Simulation summary

P on Ir's site in amorphous Ir45Ta55, mean over sites by r2SCAN meta-GGA (remark: this method missed its lab check; a learned potential made the glass; only 1 site gave a value; sites were chosen for an easy hop of the host's atom) => excess activation energy of vacancy-mediated hopping over Ir's own (hop barrier difference less vacancy binding) -1.51 eV